Calculated properties

PBEsol predicts that ordered Mg1.5Zn0.5GeO4 (#8) (remark: doubtful: the cell and its end members may not have kept one structure) has an energy of mixing from Mg2GeO4 and Zn2GeO4 in the Cmc21 structure of 1.650 meV/atom.